PET-OMat-S+D3(BJ) (machine-learned potential) predicts that ordered InTe0.25Se0.375S0.375 (P3m1) has a single-crystal elastic constant C44 of 10.01 GPa and a Hill-averaged Poisson ratio of 0.278. PBE predicts that a neutral O-site vacancy in seifertite (silicon(IV) oxide) (Pbcn) (24-atom cell, Si-rich) has a defect formation energy of 2.36 eV.